Computed values

According to r2SCAN+rVV10 with HSE06 band edges, ZnAl$_{2}$Te$_{4}$(100) on top of PtGeSe(010) has a valence-band edge of ZnAl$_{2}$Te$_{4}$ above that of PtGeSe of -0.16 eV and a conduction-band edge of ZnAl$_{2}$Te$_{4}$ above that of PtGeSe of 1.14 eV.

According to r2SCAN+rVV10 with HSE06 band edges, hexagonal GaN(11$\bar{2}$0) on top of c-BN(110) has a valence-band edge of GaN above that of BN of 0.74 eV and a conduction-band edge of GaN above that of BN of -1.85 eV.

According to r2SCAN+rVV10, Ir(001) deposited on V$_{2}$O$_{5}$(001) (remark: this method failed a lab check: a work of adhesion's change between two substrates) has a reversible work per unit area to separate the interface into two free surfaces of 1.09 J m⁻², a work of adhesion (limited to the metal's work of cohesion) of 1.09 J m⁻² and a contact angle of 134 degrees.

At the r2SCAN+rVV10 with HSE06 band edges level, Cr$_{3}$C(010) deposited on AlGaAs$_{2}$(100) [zincblende (110)] (remark: this method failed a lab check: a barrier's change between two metals on one substrate) shows an n-type barrier height of 0.76 eV and a p-type barrier height of 0.99 eV.

According to DFT-HSE06, Pd(001)/GaAs(001) interface with Sb on the As site (1.56×10¹⁴ per cm²) (remark: an idealized interface; the same calculation in r2SCAN failed its lab check on Si and Ge) has an electron barrier height of 0.81 eV and a SBH for holes of 0.54 eV.

At the r2SCAN+rVV10 level, Pt(111) on RuO2(100) (rutile structure) shows a reversible work per unit area to separate the interface into two free surfaces of 1.89 J m⁻², a work of adhesion (limited to the metal's work of cohesion) of 1.89 J m⁻², a contact angle of 96 degrees and an equilibrium interfacial distance d$_{0}$ of 1.68 Å.

At the r2SCAN+rVV10 level, CuInS$_{2}$(103) grown on CuAlSe$_{2}$(103), lattice match 4 shows a reversible work per unit area to separate the interface into two free surfaces of 1.75 J m⁻², a minimum atom–atom separation across the interface of 2.25 Å and a dipole at the interface of 0.09 eV.

At the r2SCAN with HSE06 band edges level, Hf$_{2}$Pd on SiGe(001) (remark: this method failed its lab check) shows an n-type barrier height of 0.46 eV and a p-type barrier height of 0.57 eV.

At the r2SCAN with HSE06 band edges level, ZrN on InGaP2(001) (remark: this method failed a lab check: a barrier's change between two contacts on one III–V crystal; this method failed a lab check: a barrier's change between two nitrides or other such compounds on Si or Ge) shows an n-type barrier height of 0.71 eV and a p-type barrier height of 1.03 eV.

According to r2SCAN with HSE06 band edges, a crystalline ScZrN$_{2}$ electrode on HfO$_{2}$, interfacial oxygen 7 nm⁻² (remark: a learned potential made the glass; doubtful) has a p-type barrier height of 1.799 eV.

At the r2SCAN+rVV10 with HSE06 band edges level, CdP$_{2}$(110) on top of ferroelectric orthorhombic HfO$_{2}$(210) shows a valence-band edge of CdP$_{2}$ above that of HfO$_{2}$ of 3.18 eV and a conduction-band edge of CdP$_{2}$ above that of HfO$_{2}$ of -0.75 eV.

At the r2SCAN+rVV10 level, Al$_{3}$Sc(111) deposited on polar orthorhombic hafnia-structured ZrO$_{2}$(210) (remark: this method failed its lab check) shows a reversible work per unit area to separate the interface into two free surfaces of 1.36 J m⁻², a work of adhesion (limited to the metal's work of cohesion) of 1.36 J m⁻² and a contact angle of 96 degrees.